## Mn2SnSb [Pmmn]
r2SCAN results
formation energy from the elements: -0.13 eV per atom

## Eu2ZnO2Cl4 [P-4m2]
r2SCAN results
formation energy from the elements: -2.37 eV per atom